Simulation summary

formula; symmetry; case; method; remark; result
ZnInGaO₄; R3m; calcium substituting for gallium (CaGa), ordered model, charge -1, no free-carrier scattering, 1e20 defects/cm³; r2SCAN + T-matrix and Boltzmann transport; "this method missed its lab check on dopants that give free carriers; the real, disordered material conducts heat much less well"; "average phonon-defect scattering rate at 1.5 THz due to the mass difference only 0.094 ns⁻¹; average phonon-defect scattering rate at 4 THz due to the mass difference only 1.6 ns⁻¹"
zinc-blende GeSi; -; rhodium substituting for germanium (RhGe), ordered model, neutral, 1 unpaired electron, 1e20 defects/cm³; PBEsol (partly with r2SCAN force constants) + T-matrix and Boltzmann transport; "the same calculation in r2SCAN missed its lab check; leaves out scattering by the defect's spin or reorientation; rough, as its electronic state depends on the k-points; the real, disordered material conducts heat much less well"; "average phonon-defect scattering rate at 0.5 THz due to the mass difference only 0.0021 ns⁻¹; average phonon-defect scattering rate at 1 THz due to the mass difference only 0.040 ns⁻¹; average phonon-defect scattering rate at 1.5 THz due to the mass difference only 0.29 ns⁻¹; average phonon-defect scattering rate at 2 THz due to the mass difference only 2.3 ns⁻¹; average phonon-defect scattering rate at 3 THz due to the mass difference only 13 ns⁻¹; average phonon-defect scattering rate at 4 THz due to the mass difference only 9.4 ns⁻¹"